Calculated properties

r2SCAN+rVV10 predicts that arsenic trioxide (As₂O₃) (P2₁, no. 4) has a me* of 1.50 m₀.
r2SCAN predicts that La5Os2O12 (C2/m) has a me* of 9.80 m₀.
r2SCAN predicts that KCmO2 (R-3m) has a me* of 0.42 m₀.
r2SCAN+rVV10 gives C₂₀H₁₆Cl₂O₄S₂ (P1̄, no. 2) a me* of 8.70 m₀.
r2SCAN+U predicts that Ni₂ScSbO₆ (R3, no. 146) has a me* of 0.50 m₀.
r2SCAN+rVV10 gives Cs₂RbTbCl₆ (P2₁/c, no. 14) a me* of 3.10 m₀.
r2SCAN predicts that AgZn₂AlSe₄ (I4̄2m, no. 121) has a me* of 0.15 m₀.
r2SCAN predicts that Ra₂Pb₃O₈ (C2/m, no. 12) has a me* of 0.36 m₀.
r2SCAN+U+rVV10 predicts that (NH₄)₂TiF₅ (Pnma, no. 62) has a me* of 25.00 m₀.
r2SCAN+rVV10 gives VOF3 (P1) a me* of 29.00 m₀.
r2SCAN gives Na₂(SH)Br (P2₁/m, no. 11) a me* of 0.36 m₀.
r2SCAN gives Ba2SrSc2O6 (I4/mmm) a me* of 1.40 m₀.
r2SCAN+rVV10 predicts that Ag₂CuRhCl₆ (P1, no. 1) has a me* of 1.30 m₀.
r2SCAN gives RaHfF₆ (R3̄m, no. 166) a me* of 0.74 m₀.
r2SCAN+rVV10 predicts that Na₂Au₂UTe₄ (C2/m, no. 12) has a me* of 3.50 m₀.
r2SCAN+rVV10 predicts that LiInSnCl₆ (P3̄1c, no. 163) has a me* of 1.10 m₀.
r2SCAN+rVV10 gives C18H16N2O6 (P-1) a me* of 8.30 m₀.
r2SCAN+rVV10 predicts that Rb₄LaCe₃S₈ (R3̄m, no. 166) has a me* of 2.80 m₀.
r2SCAN+U gives Sr₃MnO₅ (I4/mcm, no. 140) a me* of 42.00 m₀.
r2SCAN+rVV10 predicts that TlAgTcBr₆ (P312, no. 149) has a me* of 4.60 m₀.
r2SCAN+rVV10 gives OsC₆N₄H₈Cl₄ (P1̄, no. 2) a me* of 5.60 m₀.
r2SCAN gives Na₂LiInF₆ (P2₁/c, no. 14) a me* of 0.68 m₀.
r2SCAN+U gives Mg₆ZnCoO₈ (P4/mmm, no. 123) a me* of 45.00 m₀.
r2SCAN predicts that Na₄IrO₄ (I4/m, no. 87) has a me* of 13.00 m₀.
r2SCAN+U gives MnAmSbO₆ (P3̄1c, no. 163) a me* of 3.10 m₀.
r2SCAN predicts that Na₂Mg₂WO₆ (C2/m, no. 12) has a me* of 2.20 m₀.
r2SCAN gives CsCuTc₂O₈ (P3̄, no. 147) a me* of 2.70 m₀.
r2SCAN+rVV10 predicts that HfGeSe4 (Cmc21) has a me* of 0.49 m₀.
r2SCAN+rVV10 predicts that Nb₃I₇Cl (P3m1, no. 156) has a me* of 5.80 m₀.
r2SCAN+U+rVV10 gives C₁₂H₁₈Mn₃N₄O₁₈ (P1̄, no. 2) a me* of 7.10 m₀.
r2SCAN+U+rVV10 gives CsZnVCl₆ (C2, no. 5) a me* of 26.00 m₀.
r2SCAN+rVV10 predicts that KCuPaTe₃ (Cmcm, no. 63) has a me* of 5.90 m₀.